Computed values

Ba2Tb2Co4O11 (space group P2) by r²SCAN+U → O 2p PDOS per atom integrated over occupied states 5.1, barycentre of the filled part of the O 2p band referenced to the Fermi energy -3.09 eV
CaLaFeSbO6 (space group P1) by r²SCAN+U shifted to the HSE06 gap → calculated E_onset − Eg 0.87 eV, lowest photon energy with direct absorption coefficient α_dir ≥ 10 μm⁻¹ 4.85 eV, absorption coefficient at 589 nm from direct transitions 0.00 per μm, ideal solar cell efficiency for a 0.5 μm thick absorber with direct absorption only 0.9 %
SnAg₂CaBr₆ (space group R-3) by r²SCAN+rVV10 → ⟨q_Bader⟩(Ag) 0.51 e, ⟨q_Bader⟩(Ca) 1.57 e, ⟨q_Bader⟩(Sn) 1.22 e, ⟨q_Bader⟩(Br) -0.63 e
AlPdRhHf (space group F-43m) by r²SCAN → Drude plasma frequency 4.81 eV, rms band velocity at the Fermi level 5.01 ×10⁵ m/s, ρλ 11.0 ×10⁻¹⁶ Ω m²
Cr₃VTa₂ (space group R-3m) by r²SCAN → reflectivity for light of wavelength 450 nm 65 %, reflectivity for light of wavelength 550 nm 64 %, reflectivity for light of wavelength 633 nm 64 %, reflectivity for light of wavelength 650 nm 64 %
Sr2YAlTe5 (space group Cmc21) by r²SCAN with spin–orbit coupling → spin splitting of the valence band 0.00 meV, valence-band spin-splitting coefficient α 0.07 eV Å, spin-orbit-induced spin splitting in the conduction band 0.00 meV
Zn₃Cu₃Te₂O₁₂ (space group I2₁3) by r²SCAN → nearest-neighbour bond length d(Cu–O) 1.92 angstrom, nearest-neighbour bond length d(Te–O) 1.93 angstrom, nearest-neighbour bond length d(Zn–O) 2.02 angstrom
Sr2NI (space group P63/mmc) by r²SCAN+rVV10 → N 2p PDOS per atom integrated over occupied states 4.8, occupied N 2p band centre relative to the VBM -0.33 eV, I 5p PDOS per atom integrated over occupied states 5.7, occupied I 5p band centre relative to the VBM -3.33 eV